r2SCAN+rVV10 run on P42/nmc tetragonal Hf0.5Zr0.5O2, Al on 12.5% of cation sites, compensating O vacancies on 3.12% of O sites, coherent with the (111) plane of the polar phase at +2% biaxial strain, in its own most stable orientation, one SQS supercell (Hf14Zr14Al4O62) (remark: this method missed its lab check; the tetragonal cell is distorted, and is tetragonal only on average) finished: E_rel (reference: monoclinic film) = -33.0 meV per formula unit